Computed values

| crystal | symmetry | theory | remark | average altermagnetic splitting ⟨ΔE⟩ from HSE06 [eV] |
|---|---|---|---|---|
| AlV2O4 | P4122, no. 91 | a test of r2SCAN+U's magnetic order (no splitting calculated) | not an altermagnet | 0.000 |
| ramsdellite MnO2 | Pnma | hybrid DFT (HSE06) | - | 0.037 |
| TaMoO4 | P-421m, no. 113 | a test of r2SCAN+U's magnetic order (no splitting calculated) | not an altermagnet | 0.000 |
| Cs7KTl4Mn4Br12Cl12 | Cm, no. 8 | hybrid DFT (HSE06) | - | 0.179 |
| NaMn3CrTe5 | Ama2, no. 40 | a study of an altermagnet's splitting in HSE06 (with r2SCAN's k-mesh correction) | from a coarse k-mesh | 0.108 |
| Mg3V5O8 | P42/mmc, no. 131 | hybrid DFT (HSE06) | - | 0.075 |
| SrN2 | I4/mmm, no. 139 | a test of r2SCAN's magnetic order (no splitting calculated) | not an altermagnet | 0.000 |
| CaFeVO5 | C2/c, no. 15 | a study of an altermagnet's splitting in HSE06 (with r2SCAN+U's k-mesh correction) | from a coarse k-mesh | 0.029 |
| TcO2 | P42/mnm, no. 136 | hybrid DFT (HSE06) | - | 0.130 |
| CoRuO4 | I41md, no. 109 | a test of r2SCAN+U's magnetic order (no splitting calculated) | not an altermagnet | 0.000 |
| BaNi2O3 | I41/amd, no. 141 | a test of r2SCAN+U's magnetic order (no splitting calculated) | not an altermagnet | 0.000 |
| Mn2CrS3 | C2/c | a study of an altermagnet's splitting in HSE06 (with r2SCAN's k-mesh correction) | from a coarse k-mesh | 0.241 |
| Mn2VO6 | P42/mnm | a test of r2SCAN+U's magnetic order (no splitting calculated) | not an altermagnet | 0.000 |
| K2CuTiO4 | P-4n2, no. 118 | a test of r2SCAN+rVV10's magnetic order (no splitting calculated) | not an altermagnet, but too close in energy to one to be ranked | 0.000 |
| Mo2O5 | Pc, no. 7 | a test of r2SCAN+U's magnetic order (no splitting calculated) | not an altermagnet | 0.000 |
| Mn(SO4)F | C2/c | a test of r2SCAN+U's magnetic order (no splitting calculated) | not an altermagnet | 0.000 |
| Ba(O2)3 | C2/c | a test of r2SCAN's magnetic order (no splitting calculated) | not an altermagnet | 0.000 |
| GaMo2O6 | Pc | hybrid DFT (HSE06) | - | 0.022 |
| CsAgCuF5 | C2/c | hybrid DFT (HSE06) | - | 0.079 |
| Ni2CrO5 | I41/amd, no. 141 | hybrid DFT (HSE06) | - | 0.069 |
| LiFeSiO4 | C2221, no. 20 | hybrid DFT (HSE06) | - | 0.038 |
| MnSO4 | Cmcm | a study of an altermagnet's splitting in HSE06 (with r2SCAN+U's k-mesh correction) | from a coarse k-mesh | 0.012 |
| rhombohedral BiFeO3 | - | hybrid DFT (HSE06) | - | 0.056 |
| Co2GeO4 | I-42d, no. 122 | hybrid DFT (HSE06) | - | 0.038 |
| ZnFe3(P2O7)2 | P21/c, no. 14 | a test of r2SCAN+U's magnetic order (no splitting calculated) | not an altermagnet, but too close in energy to one to be ranked | 0.000 |
| CuFeTeO5F | Pna21 | hybrid DFT (HSE06) | - | 0.019 |
| CuBeO2 | P41212, no. 92 | a test of r2SCAN+U's magnetic order (no splitting calculated) | not an altermagnet | 0.000 |
| NiMoO3 | R3c, no. 161 | a test of r2SCAN+U's magnetic order (no splitting calculated) | not an altermagnet | 0.000 |
| Cu2BeO3 | P-4m2, no. 115 | a test of r2SCAN+U's magnetic order (no splitting calculated) | not an altermagnet | 0.000 |
| CrSbO4 | Pna21, no. 33 | hybrid DFT (HSE06) | - | 0.022 |
| Ba2Mn2O5 | C2, no. 5 | hybrid DFT (HSE06) | - | 0.038 |
| NaMnO2 | C2/c, no. 15 | a study of an altermagnet's splitting in HSE06 (with r2SCAN's k-mesh correction) | from a coarse k-mesh | 0.141 |